Simulation summary

rev-vdW-DF2 predicts that the overall reaction WBr5(g) + (5/4) CH3OH(g) = W(s) + (5/4) CO(g) + 5 HBr(g) (remark: this method missed its lab check, putting depositions too far uphill) has a reaction energy (electronic) of 2.89 eV, a free energy change of the reaction at 200 °C, 1 bar of each gas of -0.26 eV, a free energy change of the reaction at 300 °C, 1 bar of each gas of -0.79 eV and a free energy change of the reaction at 400 °C, 1 bar of each gas of -1.31 eV.
r²SCAN molecular dynamics predicts that one impact of a neutral 25 eV Ar atom on bare TiN(100) slab (polar angle 0°, impact parameter 1.08 Å relative to the outermost N and 1.12 Å relative to Ti 0.2 Å below the top, 0 K, depth referenced to the highest host atom (negative above)) (remark: one trajectory, not a mean) has a projectile depth in the 38.5 fs snapshot of -0.71 Å, a projectile depth in the 65.5 fs snapshot of -0.95 Å, a projectile depth in the 88 fs snapshot of -1.57 Å, a projectile depth in the 107.6 fs snapshot of -2.20 Å, a projectile depth in the 140.7 fs snapshot of -3.37 Å and a projectile depth in the 158.7 fs snapshot of -4.04 Å.
rev-vdW-DF2 with spin-orbit coupling gives a bilayer of GaSe-type GaInS2 (S-In-Ga-S from the bottom) on SnS2 in AbC AbbA stacking (stacking notation starts at the bottom, capitals mark anions, common in-plane lattice imposed on the layers) (remark: not checked against measurements) a computed Eg of 1.13 eV.
r²SCAN+rVV10 with HSE06 band edges gives the B_{As} defect in arsenic(III) selenide (As2Se3) in C2/m, No. 12 (at the 4i position with 6 Se nearest neighbours at 2.69 Å on average) (remark: unreliable, as a larger cell changes the relaxation energy greatly; this method missed its lab check on levels) a lattice reorganization energy λ (e⁻ capture, initial q = -1) of 0.80 eV.